| crystal | space group | system | functional | D(E) averaged from about 0.4 eV below to about 0.4 eV above EF [states/eV per atom] |
|---|---|---|---|---|
| Hf3N2Zr | P-3m1 | F on the N site (F_{N}) (next to 6 Hf), 1 in 12 | optPBE-vdW | 0.640 |